DFT results

[HSE] O vacancy near the interface between amorphous Al2O3 and bixbyite In2O3(001), Al2O3 on top, bixbyite In2O3, d = 2.5 Å from interface 2, 4 In neighbours (remark: one site in one model; shallow levels aren't counted): stable charge across the gap of bixbyite In2O3 = 2 e
[HSE] diamond cubic Si (space group Fd-3m), Ga on Si's site next to Se on Si's site, in its lowest form at each charge: transition level above the valence band top at a hydrostatic volume change of -1.5% (+1/0) = 0.937 eV, transition level above the valence band top at a hydrostatic volume change of +1.5% (+1/0) = 0.955 eV, transition level above the valence band top at -2% biaxial strain in the (001) plane in the most favourable orientation (+1/0) = 0.806 eV, transition level above the valence band top at +2% biaxial strain in the (001) plane in the most favourable orientation (+1/0) = 0.757 eV, transition level above the valence band top at -1% strain under uniaxial stress along [110] in the most favourable orientation (+1/0) = 0.853 eV, transition level above the valence band top at +1% strain under uniaxial stress along [110] in the most favourable orientation (+1/0) = 0.887 eV
[r²SCAN] threefold-coordinated Ga atom with one dangling bond and three N neighbours, near the interface between SiO2 and the polar faces of Al0.25Ga0.75N, 0.6 Å into the Al0.25Ga0.75N from interface 1, the metal face, (0001), of Al0.25Ga0.75N against SiO2, total charge 0, reaction: among the atoms of Ga• + NH3, a step that breaks N-H and forms Ga-H (remark: one path at one site in one model; not checked against measurements): energy of the initial state relative to the neutral dangling bond alone and NH3 in the gas = -1.22 eV, energy of the final state relative to the neutral dangling bond alone and NH3 in the gas = 0.05 eV
[HSE] CuAu-type InGaAs2, defect pair of a gallium vacancy and sulfur on the arsenic site (V(Ga)–S(As)), ordered phase of the alloy, minimum-energy defect configuration at each q (remark: not checked against measurements): lowest principal value of the elastic dipole (positive if it expands the crystal) (charge 0) = -6.4 eV, middle principal value of the elastic dipole (positive if it expands the crystal) (charge 0) = -3.9 eV, highest principal value of the elastic dipole (positive if it expands the crystal) (charge 0) = 2.1 eV
[r²SCAN+rVV10//rev-vdW-DF2] the reaction CH3* → CH2* + H* on Si-terminated tetragonal WSi2(112) precovered with 4.8 CH3 per nm², 1.24 nm² cell (remark: the same calculation in rev-vdW-DF2 missed its lab check on clean surfaces' barriers; the surface itself rearranges): activation barrier from the adsorbed reactant = 0.44 eV, reverse activation barrier from the separately adsorbed products = 0.93 eV, energy of the transition state less that on the clean surface, both relative to the gas = 0.38 eV
[HSE] m-ZrO2, iridium on the zirconium site (Ir(Zr)), charge +1, spin 1, about C1 symmetry, nucleus: Zr with 7 O at 2.02 to 2.37 Å, 3.43 Å from the atom with the most spin (remark: hardly checked against measurements for such a metal; the ground state is unsure; the isotropic part is numerically unsure by about 3 MHz; the isotropic part lacks core polarization): isotropic ⁹¹Zr hyperfine coupling a = -4.99 MHz
[r²SCAN+rVV10] amorphous phase of MgSiO3, one Ar atom, at one cell's bottleneck, in a ring of 5 Mg, 2 Si and 7 O atoms, centred 1.27 Å from the nearest atom of the undisturbed glass, closest contact Ar to O 2.48 Å (remark: not checked against measurements; a learned potential made the glass; bonds of the glass change): barrier to permeation (highest point of the easiest path through the glass, relative to the free gas) = 2.74 eV, barrier to diffusion (highest point of the easiest path through the glass, relative to the lowest site) = 2.80 eV, zero-point correction to the barrier to permeation = 0.03 eV
[transition-state theory on r²SCAN+rVV10 with PBEsol's prefactor] single Mn atom adsorbed on Rh(111) at a biaxial strain of −1.5% (remark: not checked against measurements; the slab's magnetism may be an artefact; only a scale, as the barrier is under 3 kT): rate per path of hopping in the easiest direction (250 °C) = 2.1e+11 s⁻¹, rate per path of hopping in the easiest direction (400 °C) = 3.4e+11 s⁻¹
[r²SCAN+rVV10] a-InGaZnO4 at a surface coverage of 6.9 OH/nm², reaction O-H* + ZrCl4 → O-ZrCl3* + HCl (first ligand exchange), calculated in a cell of 1.16 square nanometers (remark: one patch of a glass that a learned potential made; other bonds change too): change in the cell's outward dipole (at the transition state, from the surface before the step) = -0.76 e Å, highest occupied level of the slab (after the step, with any gaseous product gone, relative to vacuum) = -7.10 eV, lowest unoccupied level of the slab (after the step, with any gaseous product gone, relative to vacuum) = -4.89 eV, change in the cell's outward dipole (after the step, with any gaseous product gone, from the surface before the step) = -0.59 e Å
[r²SCAN ΔSCF] amorphous indium gallium zinc oxide with an atomic ratio of In:Ga:Zn = 1:2:1, Ga atom (neighbours O at 1.82, 1.88 and 1.94 Å; H at 1.60 Å; nearest metal Zn at 3.15 Å; 1.6 Å from the defect) at an O vacancy holding one H (charge +1; as H on metal; the missing O was bonded to 1 In, 1 Ga and 1 Zn; nearest metals Ga at 1.8 Å, Zn at 2.3 Å, In at 2.6 Å, Ga at 3.2 Å and Zn at 3.3 Å) (remark: not checked against measurements; a learned potential made the glass; without the cell's charged background, about 0.2 eV higher per unit of positive charge): core-level Ga 2p binding-energy shift (relative to its element's mean in the defect-free film) = 0.22 eV
[DD-PBE0 on HSE06 geometries] bixbyite In2O3 (space group Ia-3), defect pair of interstitial oxygen and molybdenum on the indium site (O(i)–Mo(In)), charge 0, spin 1/2, on the In site with 6 O at a mean 2.19 Å, about C1 symmetry, nucleus: In with 6 O at 2.12 to 2.22 Å, 3.32 Å from the atom with the most spin: net spin on the atom (in its Voronoi cell) = 0.004 electrons
[r²SCAN] interstitially incorporated Sn in amorphous Si4O5N2, q = 0, average of the lowest-energy sites of the cells (remark: this method missed its lab check; a learned potential made the glass): distance from Sn to its nearest atom = 2.10 Å
[one-shot HSE06 on r²SCAN+rVV10 orbitals and geometries] a free-standing (101) film of 8 cation layers cut from polar orthorhombic (Pca21) HfO2, polar axis c, with 3 HCl taken up on each face per 36 Å² cell (remark: not checked against measurements; includes the effect of the field from its faces' net charge; it may have no barrier to the lower form; only metastable): excess energy per surface area (mean of both faces, relative to the crystal and free HCl at 0 K) = 0.224 J/m², energy relative to the bulk monoclinic (P21/c) phase and free HCl at 0 K = 135.4 meV per cation
[PBE0-D3(BJ)/SMD//B3LYP-D4 with 12 explicit outer waters] C2O4²⁻ coordination to aqueous [Sc(C2O4)(H2O)5]⁺ forming [Sc(C2O4)2(H2O)3]⁻ with loss of 2 H2O, ligand, in any protonation state: oxalate (remark: the same calculation in ωB97M-V/SMD missed its lab check; the method's mean absolute error on like measurements is 3.3 log units): log10 of the binding constant at 25 °C = 6.8
[r²SCAN+rVV10] β-Si3N4(0001) with 5.3 HF/nm² adsorbed on a surface initially bearing 6.0 F/nm² and 6.0 NH/nm², removal of one surface atom as SiF4(g), simulation cell with a 1.50 nm² cross-section parallel to the surface (remark: not checked against measurements; a rebuilt layer, which a real surface needn't reach; an upper bound): removal energy (at the easiest site found, with any ligands taken from the surface) = 1.74 eV
[r²SCAN] AuAl2 (space group Fm-3m), chromium on the gold site (Cr(Au)) (remark: not checked against measurements): solution energy (against bulk Cr and bulk Au) = 2.83 eV